Task: estimate the r2SCAN result for tetragonal BeCoNiSi in P4/nmm, no. 129.
Answer: density 6.66 g/cm3, atomisation energy per atom 4.97 eV atom⁻¹ and electronic DOS g(EF) 0.332 per eV per atom

Q: What does HSE06 give for monoclinic AsPd6S in C2, no. 5?
A: The density is 10.28 g/cm3 and the energy relative to competing phases is 39 meV per atom.

Q: What does r2SCAN give for orthorhombic Al2CaO6Th in Pmn2_1, no. 31?
A: The density is 6.68 g/cm3, the energy relative to competing phases is 28 meV per atom and the atomisation energy per atom is 6.78 eV atom⁻¹.

Q: What does r2SCAN+rVV10 give for rhombohedral Ca3Co6La2 in R-3m, no. 166?
A: The density is 4.79 g/cm3, the energy relative to competing phases is 73 meV per atom, the atomisation energy per atom is 4.04 eV atom⁻¹ and the electronic DOS g(EF) is 0.40 per eV per atom.

Task: estimate the r2SCAN result for monoclinic Co12Li2Ni7 in P2/m, no. 10.
Answer: density 8.34 g/cm3, energy relative to competing phases 36 meV per atom, atomisation energy per atom 4.39 eV atom⁻¹ and electronic DOS g(EF) 0.72 per eV per atom

Task: estimate the r2SCAN+rVV10 result for rhombohedral Ba2GaRh in R3m, no. 160.
Answer: density 5.12 g/cm3, energy relative to competing phases 22 meV per atom, atomisation energy per atom 3.79 eV atom⁻¹ and electronic DOS g(EF) 0.94 per eV per atom

Q: What does r2SCAN give for tetragonal GaRhTi6 in P4/mmm, no. 123?
A: The density is 5.91 g/cm3, the energy relative to competing phases is 83 meV per atom and the electronic DOS g(EF) is 0.66 per eV per atom.

Q: What does r2SCAN give for orthorhombic La2O6U in Immm, no. 71?
A: The density is 7.99 g/cm3, the energy relative to competing phases is -50 meV per atom and the atomisation energy per atom is 7.05 eV atom⁻¹.

Q: What does r2SCAN give for monoclinic B2BeO4 in Cc, no. 9?
A: The density is 3.17 g/cm3, the energy relative to competing phases is 28 meV per atom and the atomisation energy per atom is 6.61 eV atom⁻¹.

Task: estimate the r2SCAN+rVV10 result for NiMnF8 in C2/m.
Answer: density 3.95 g/cm3, energy relative to competing phases 38 meV per atom and atomisation energy per atom 3.62 eV atom⁻¹

Task: estimate the r2SCAN result for chalcopyrite AlCuS2.
Answer: density 3.50 g/cm3, energy relative to competing phases -64 meV per atom and atomisation energy per atom 4.32 eV atom⁻¹
Measurements on AlCuS2 (I-42d) find a density of 3.47 g/cm³ (chalcopyrite).

Task: estimate the PBEsol result for triclinic Na2Ni3O7 in P-1, no. 2.
Answer: density 4.26 g/cm3 and energy relative to competing phases -11 meV per atom

Q: What does r2SCAN give for orthorhombic B3CsNi3 in Cmcm, no. 63?
A: The density is 4.10 g/cm3, the energy relative to competing phases is 65 meV per atom, the atomisation energy per atom is 4.89 eV atom⁻¹ and the electronic DOS g(EF) is 0.19 per eV per atom.

Task: estimate the r2SCAN+rVV10 result for monoclinic Bi5Er8Pb3Te24 in Cm, no. 8.
Answer: density 7.38 g/cm3, energy relative to competing phases 67 meV per atom and electronic DOS g(EF) 0.34 per eV per atom

Task: estimate the r2SCAN result for ScCoC in P42/mmc.
Answer: density 4.93 g/cm3, energy relative to competing phases 42 meV per atom, atomisation energy per atom 5.84 eV atom⁻¹ and electronic DOS g(EF) 0.39 per eV per atom

Q: What does r2SCAN give for rhombohedral ordered Ba0.25Sr0.75Te0.5Se0.5 in R3m, no. 160?
A: The density is 4.74 g/cm3, the energy relative to competing phases is 32 meV per atom and the atomisation energy per atom is 4.32 eV atom⁻¹.

Q: What does r2SCAN+U give for orthorhombic CuO6W2 in Immm, no. 71?
A: The density is 8.37 g/cm3, the energy relative to competing phases is 101 meV per atom and the electronic DOS g(EF) is 0.14 per eV per atom.

Q: What does r2SCAN give for orthorhombic Ca4Li2SiTe3 in Pmmn, no. 59?
A: The density is 3.54 g/cm3, the energy relative to competing phases is 85 meV per atom and the atomisation energy per atom is 3.53 eV atom⁻¹.

Q: What does r2SCAN give for tetragonal Ge3Ni5 in I4/mmm, no. 139?
A: The density is 9.02 g/cm3, the energy relative to competing phases is 194 meV per atom, the atomisation energy per atom is 4.44 eV atom⁻¹ and the electronic DOS g(EF) is 0.47 per eV per atom.

Task: estimate the r2SCAN result for tetragonal CaOSc2 in P4/nmm, no. 129.
Answer: density 3.11 g/cm3, energy relative to competing phases 94 meV per atom, atomisation energy per atom 4.77 eV atom⁻¹ and electronic DOS g(EF) 0.46 per eV per atom

Task: estimate the r2SCAN+D4 result for orthorhombic SiS2 in Ibam.
Answer: density 2.07 g/cm3 and energy relative to competing phases -453 meV per atom
In experiments on it, the density is 2020 kg/m³ (298 K).

Task: estimate the r2SCAN result for monoclinic Ge2ScTiY2 in Cm, no. 8.
Answer: density 5.18 g/cm3, energy relative to competing phases 0 meV per atom, atomisation energy per atom 4.95 eV atom⁻¹ and electronic DOS g(EF) 0.45 per eV per atom

Q: What does r2SCAN give for tetragonal Al2CaNi3 in P4/nmm, no. 129?
A: The density is 4.42 g/cm3, the energy relative to competing phases is 120 meV per atom, the atomisation energy per atom is 4.24 eV atom⁻¹ and the electronic DOS g(EF) is 0.48 per eV per atom.

Q: What does r2SCAN+U give for V4WMo3O22 in Cc?
A: The density is 4.34 g/cm3 and the energy relative to competing phases is 22 meV per atom.

Q: What does r2SCAN give for triclinic Bi2Co6Ni2Sn11Te11 in P-1, no. 2?
A: The density is 7.67 g/cm3, the energy relative to competing phases is 33 meV per atom, the atomisation energy per atom is 3.40 eV atom⁻¹ and the electronic DOS g(EF) is 0.20 per eV per atom.

Task: estimate the r2SCAN result for trigonal B6LiN4 in P-3m1, no. 164.
Answer: density 1.91 g/cm3, energy relative to competing phases 192 meV per atom, atomisation energy per atom 6.14 eV atom⁻¹ and electronic DOS g(EF) 0.02 per eV per atom

Q: What does r2SCAN give for triclinic As24EuGe16P8Zn15 in P1, no. 1?
A: The density is 5.08 g/cm3, the energy relative to competing phases is 39 meV per atom and the atomisation energy per atom is 3.09 eV atom⁻¹.

Q: What does r2SCAN give for monoclinic Cu5Pt2 in C2/m, no. 12?
A: The density is 13.26 g/cm3, the energy relative to competing phases is 35 meV per atom, the atomisation energy per atom is 4.53 eV atom⁻¹ and the electronic DOS g(EF) is 0.31 per eV per atom.

Q: What does r2SCAN+rVV10 give for tetragonal AlGdIn14Sb32Sn8Zn8 in P-4, no. 81?
A: The density is 5.64 g/cm3, the energy relative to competing phases is 39 meV per atom and the atomisation energy per atom is 2.89 eV atom⁻¹.

Task: estimate the r2SCAN+rVV10 result for orthorhombic In4MgN4O in Imm2, no. 44.
Answer: density 6.22 g/cm3, energy relative to competing phases 86 meV per atom and atomisation energy per atom 4.08 eV atom⁻¹

Q: What does r2SCAN give for Ti2HgN in P-3m1?
A: The density is 8.96 g/cm3, the energy relative to competing phases is 56 meV per atom, the atomisation energy per atom is 4.74 eV atom⁻¹ and the electronic DOS g(EF) is 0.50 per eV per atom.

Q: What does r2SCAN give for Ca3Ir4Ge13 in Pm-3n?
A: The density is 8.23 g/cm3, the energy relative to competing phases is 35 meV per atom, the atomisation energy per atom is 4.68 eV atom⁻¹ and the electronic DOS g(EF) is 0.34 per eV per atom.